* amorphous In-Ga oxide (In:Ga = 1:5), metal with a share of the trapped electrons at an O vacancy holding one H (charge -1; with two electrons trapped on metals): r2SCAN (remark: such values missed their lab check; a learned potential made the glass; some sites may ionize in a larger cell; some sites aren't minima in HSE06; some sites include a lasting rearrangement of the glass; most sites are probably less stable than at charge +1) size of the quadrupole coupling C_Q of ⁷¹Ga (mean over 42 sites where that is Ga) 21.9 MHz, size of the quadrupole coupling C_Q of ⁷¹Ga (lowest of 42 sites where that is Ga) 6.2 MHz, size of the quadrupole coupling C_Q of ⁷¹Ga (highest of 42 sites where that is Ga) 41.8 MHz, scatter (1σ) of the size of the quadrupole coupling C_Q of ⁷¹Ga (over 42 sites where that is Ga) 6.4 MHz, size of the quadrupole coupling C_Q of ⁷¹Ga (mean over the 25 sites where it's bonded to 3 O) 23.0 MHz, size of the quadrupole coupling C_Q of ⁷¹Ga (mean over the 9 sites where it's bonded to 3 O and 1 H) 21.6 MHz
* amorphous phase of In-Ga-Zn-O with 1:3:6 cation stoichiometry, metal with a share of the trapped electrons at an O vacancy (charge 0): LAK on r2SCAN geometries (remark: such values missed their lab check; a learned potential made the glass; some sites may ionize in a larger cell; some sites include a lasting rearrangement of the glass) size of the quadrupole coupling C_Q of ⁷¹Ga (highest of 31 sites where that is Ga) 56.4 MHz, scatter (1σ) of the size of the quadrupole coupling C_Q of ⁷¹Ga (over 31 sites where that is Ga) 9.4 MHz
* Ga-Zn-O in the amorphous phase (Ga:Zn at. ratio 1:2), nearest metal to an H on metal at an O vacancy holding one H (charge +1): HSE06 on r2SCAN geometries (remark: such values missed their lab check; a learned potential made the glass; some sites include a lasting rearrangement of the glass) size of the quadrupole coupling C_Q of ⁷¹Ga (highest of 16 sites where that is Ga) 35.9 MHz, scatter (1σ) of the size of the quadrupole coupling C_Q of ⁷¹Ga (over 16 sites where that is Ga) 7.7 MHz, size of the quadrupole coupling C_Q of ⁷¹Ga (mean over the 13 sites where it's bonded to 3 O and 1 H) 17.5 MHz, size of the quadrupole coupling C_Q of ⁷¹Ga (mean over the 3 sites where it's bonded to 4 O and 1 H) 18.6 MHz
* amorphous phase of In-Ga-Zn-O with 10:1:1 cation stoichiometry, metal with a share of the trapped electrons at an O vacancy (charge 0): LAK on r2SCAN geometries (remark: such values missed their lab check; a learned potential made the glass; some sites may ionize in a larger cell; some sites aren't minima in HSE06; some sites include a lasting rearrangement of the glass) size of the quadrupole coupling C_Q of ⁷¹Ga (mean over 7 sites where that is Ga) 14.6 MHz, size of the quadrupole coupling C_Q of ⁷¹Ga (lowest of 7 sites where that is Ga) 8.0 MHz, size of the quadrupole coupling C_Q of ⁷¹Ga (highest of 7 sites where that is Ga) 19.3 MHz, scatter (1σ) of the size of the quadrupole coupling C_Q of ⁷¹Ga (over 7 sites where that is Ga) 4.4 MHz
* amorphous phase of In-Ga-Zn-O with 3:1:1 cation stoichiometry, metal with a share of the trapped electrons at an O vacancy (charge 0): r2SCAN (remark: such values missed their lab check; a learned potential made the glass; some sites may ionize in a larger cell; some sites include a lasting rearrangement of the glass) size of the quadrupole coupling C_Q of ⁷¹Ga (mean over 11 sites where that is Ga) 16.4 MHz, size of the quadrupole coupling C_Q of ⁷¹Ga (lowest of 11 sites where that is Ga) 9.6 MHz, size of the quadrupole coupling C_Q of ⁷¹Ga (highest of 11 sites where that is Ga) 27.6 MHz, scatter (1σ) of the size of the quadrupole coupling C_Q of ⁷¹Ga (over 11 sites where that is Ga) 5.2 MHz, size of the quadrupole coupling C_Q of ⁷¹Ga (mean over the 7 sites where it's bonded to 3 O) 14.3 MHz, size of the quadrupole coupling C_Q of ⁷¹Ga (mean over the 4 sites where it's bonded to 4 O) 20.0 MHz
* amorphous phase of In-Ga-Zn-O with 1:1:4 cation stoichiometry, nearest metal to an H on metal at an O vacancy holding one H (charge +1): HSE06 on r2SCAN geometries (remark: such values missed their lab check; a learned potential made the glass; some sites include a lasting rearrangement of the glass) size of the quadrupole coupling C_Q of ⁷¹Ga (highest of 8 sites where that is Ga) 32.7 MHz, scatter (1σ) of the size of the quadrupole coupling C_Q of ⁷¹Ga (over 8 sites where that is Ga) 9.8 MHz
* amorphous In-Ga-Zn oxide (In:Ga:Zn = 1:1:2), metal atom (of those within 4 Å) whose 1s level changes most at interstitial H (charge +1): HSE06 on r2SCAN geometries (remark: such values missed their lab check; a learned potential made the glass; some sites include a lasting rearrangement of the glass) size of the quadrupole coupling C_Q of ⁷¹Ga (highest of 11 sites where that is Ga) 28.9 MHz, scatter (1σ) of the size of the quadrupole coupling C_Q of ⁷¹Ga (over 11 sites where that is Ga) 6.4 MHz